First-principles data

cubic TaMnCo₂ (Fm3̄m, cubic)
functional: PBEsol+DMFT
largest lasting moment of a d shell in the paramagnet: 3.535 μB
largest instantaneous moment of a d shell: 3.697 μB

CrPd6In (Pmmm), Al substituting for In, 1 in 4
functional: PBEsol+DMFT
largest lasting moment of a d shell in the paramagnet: 4.112 μB
largest instantaneous moment of a d shell: 4.238 μB